Computed values

trigonal BaAg2S2 (P-3m1, No. 164) by HSE06 -> theoretical band gap 2.06 eV
SnGe3 (R-3m) by GFN1-xTB (tight binding) -> lowest zone-centre optic mode frequency (negative when imaginary) 30.54 cm⁻¹
rhombohedral Mg3Sb2O8 (R-3m, No. 166) by PBEsol -> C33 215.7 GPa, C44 46.09 GPa, polycrystalline Poisson's ratio ν (Hill average) 0.305, aggregate compressional wave velocity V_P 6.229 km/s, polycrystalline transverse sound velocity 3.301 km/s, Debye temperature derived from elastic moduli 480.2 K
trigonal Ti2MoVN4 (P3m1, No. 156) by MACE-MPA-0 (machine-learned potential) -> C44 131.0 GPa, polycrystalline Poisson's ratio ν (Hill average) 0.296, aggregate compressional wave velocity V_P 9.458 km/s, polycrystalline transverse sound velocity 5.094 km/s, Debye temperature derived from elastic moduli 795.5 K
Ru2IrCuAl2 (F222) by PBEsol -> lowest zone-centre optic mode frequency (negative when imaginary) -85.44 cm⁻¹
monoclinic Sc2GaAlN4 (P2/m, No. 10), under uniaxial strain of -1% in the [100] direction by HSE06 -> theoretical band gap 2.23 eV
hexagonal Ba2HgAuAs2 (P-6m2, No. 187) by OFR2 -> theoretical band gap 0.00 eV
Y3PdZn2 (P-3m1) by SOGGA -> E_f -0.50 eV per atom
BaCaSbF (P4/nmm) by r²SCAN+SOC -> directionally averaged hole effective mass (harmonic mean) 0.939 m_0
rhombohedral LiLaTe2 (R-3m, No. 166) by r2SCAN -> average volume per atom 32.1 Å³/atom
α-quartz GeO2 (P3121), -1.6% uniaxial strain along [1-100] by LAK -> theoretical min. direct gap 4.337 eV [measured: unstrained GeO2 (hexagonal, quartz type, P3121): band gap 6.6 eV]
tetragonal LaFe2Ge2 (I4/mmm, No. 139) by HSEsol (remark: without LO-TO splitting) -> highest phonon wavenumber at q = 0 (without LO–TO splitting) 348 cm⁻¹